First-principles data

According to r2SCAN+rVV10, K7Sc15S18 (space group P31m) has a ρ_calc of 2.56 g/cc, a formation energy with respect to competing phases of 50 meV atom⁻¹, an energy of cohesion of 4.99 eV atom⁻¹ and a density of states at the Fermi energy of 0.46 per eV per atom.

According to r2SCAN, AgBa2O3 (space group Cmcm, No. 63) has a ρ_calc of 6.53 g/cc, a formation energy with respect to competing phases of -46 meV atom⁻¹ and an energy of cohesion of 4.62 eV atom⁻¹.

According to r2SCAN, Ag4CrSn3Te8 (space group R-3m, No. 166) has a ρ_calc of 7.17 g/cc, a formation energy with respect to competing phases of 37 meV atom⁻¹, an energy of cohesion of 2.88 eV atom⁻¹ and a density of states at the Fermi energy of 0.26 per eV per atom.

According to r2SCAN, NiPSi (space group P2_13, No. 198) has a ρ_calc of 4.67 g/cc, a formation energy with respect to competing phases of 267 meV atom⁻¹, an energy of cohesion of 4.37 eV atom⁻¹ and a density of states at the Fermi energy of 0.59 per eV per atom.

According to r2SCAN+U+rVV10, NiO7TcV (space group P2_13, No. 198) has a ρ_calc of 3.44 g/cc and a formation energy with respect to competing phases of 106 meV atom⁻¹.

At the r2SCAN level, CaYPd6 (space group Fm-3m) shows a ρ_calc of 9.30 g/cc, a formation energy with respect to competing phases of 32 meV atom⁻¹, an energy of cohesion of 4.55 eV atom⁻¹ and a density of states at the Fermi energy of 0.68 per eV per atom.

At the r2SCAN+rVV10 level, Cs2S3Sc6Se6 (space group P-31m, No. 162) shows a ρ_calc of 4.23 g/cc, an energy of cohesion of 5.07 eV atom⁻¹ and a density of states at the Fermi energy of 0.284 per eV per atom.

According to r2SCAN, F6KLiNaTl (space group P2_1, No. 4) has a ρ_calc of 4.35 g/cc, a formation energy with respect to competing phases of 50 meV atom⁻¹ and an energy of cohesion of 3.72 eV atom⁻¹.

At the r2SCAN+rVV10 level, Bi21MnPb5S4Se4Te20Th (space group Cm, No. 8) shows a ρ_calc of 7.85 g/cc, a formation energy with respect to competing phases of 61 meV atom⁻¹, an energy of cohesion of 3.10 eV atom⁻¹ and a density of states at the Fermi energy of 0.06 per eV per atom.

According to rev-vdW-DF2, Y3C4I2 (space group P2/c) has a ρ_calc of 4.98 g/cc, a formation energy with respect to competing phases of 34 meV atom⁻¹ and a density of states at the Fermi energy of 0.16 per eV per atom.

According to r2SCAN, Cd4Mg5P20PdSi10 (space group I-4, No. 82) has a ρ_calc of 3.16 g/cc, a formation energy with respect to competing phases of 25 meV atom⁻¹ and an energy of cohesion of 3.68 eV atom⁻¹.

At the r2SCAN+U+rVV10 level, Ni2O14PbRe2Te (space group P3, No. 143) shows a ρ_calc of 6.38 g/cc.

According to r2SCAN+rVV10, AgAsCs2Te4 (space group Fddd, No. 70) has a ρ_calc of 5.14 g/cc, a formation energy with respect to competing phases of 77 meV atom⁻¹ and an energy of cohesion of 2.76 eV atom⁻¹.

According to r2SCAN+U, O48Ti20V3 (space group Cm, No. 8) has a ρ_calc of 4.17 g/cc, a formation energy with respect to competing phases of 46 meV atom⁻¹ and a density of states at the Fermi energy of 0.11 per eV per atom.

At the r2SCAN+U level, HfMg2O6Ti (space group R-3, No. 148) shows a ρ_calc of 5.67 g/cc and a formation energy with respect to competing phases of 42 meV atom⁻¹.

At the r2SCAN level, Nb3HC2O (space group P-3m1, No. 164) shows a ρ_calc of 6.93 g/cc, a formation energy with respect to competing phases of 86 meV atom⁻¹, an energy of cohesion of 6.66 eV atom⁻¹ and a density of states at the Fermi energy of 0.36 per eV per atom.

According to r2SCAN, anti-CdI2-type OTi2 (space group P-3m1, No. 164) has a ρ_calc of 5.11 g/cc, a formation energy with respect to competing phases of 6 meV atom⁻¹, an energy of cohesion of 6.05 eV atom⁻¹ and a density of states at the Fermi energy of 0.31 per eV per atom. As measured, it has a density of 5 g/cm³ (hexagonal, X-ray density).

At the r2SCAN level, Ge8In2N14PbSr (space group P-4, No. 81) shows a ρ_calc of 6.53 g/cc, a formation energy with respect to competing phases of 64 meV atom⁻¹ and an energy of cohesion of 4.29 eV atom⁻¹.

At the r2SCAN+D4 level, GeLiSSe (space group P-1, No. 2) shows a ρ_calc of 3.56 g/cc and a formation energy with respect to competing phases of 22 meV atom⁻¹.

According to r2SCAN, O4TiV2 (space group P1, No. 1) has a ρ_calc of 4.96 g/cc, a formation energy with respect to competing phases of 86 meV atom⁻¹, an energy of cohesion of 6.32 eV atom⁻¹ and a density of states at the Fermi energy of 0.25 per eV per atom.

At the r2SCAN+rVV10 level, H3LiO6Sn2 (space group Cm, No. 8) shows a ρ_calc of 4.75 g/cc, a formation energy with respect to competing phases of 40 meV atom⁻¹ and an energy of cohesion of 4.33 eV atom⁻¹.

At the optB86b-vdW level, ClGaS (space group P-3m1, No. 164) shows a ρ_calc of 3.20 g/cc and a formation energy with respect to competing phases of 12 meV atom⁻¹.

At the r2SCAN+rVV10 level, GeS3Si (space group P-1, No. 2) shows a ρ_calc of 2.76 g/cc, a formation energy with respect to competing phases of 33 meV atom⁻¹ and an energy of cohesion of 4.15 eV atom⁻¹.

According to r2SCAN, BiNbO4 (space group C2/c, No. 15) has a ρ_calc of 7.68 g/cc and an energy of cohesion of 5.61 eV atom⁻¹. In the lab, BiNbO4 (phase not stated) shows a density of 7.297 g/cm³ (from XRD lattice parameters).